Formula  System  Method  Remark  Maxwell-averaged electron ionisation rate coefficient ⟨σv⟩ at Te = 2 eV [m³/s]  Maxwell-averaged electron ionisation rate coefficient ⟨σv⟩ at Te = 3 eV [m³/s]  Maxwell-averaged electron ionisation rate coefficient ⟨σv⟩ at Te = 5 eV [m³/s]  Maxwell-averaged electron ionisation rate coefficient ⟨σv⟩ at Te = 10 eV [m³/s]
gaseous Ti(OiPr)3  name: triisopropoxotitanium  binary-encounter-Bethe (BEB) theory on Hartree-Fock orbitals with an ωB97M-V threshold  not checked against measurements; Hartree-Fock's electronic state may differ from DFT's  5.5e-16  4.5e-15  3.2e-14  1.9e-13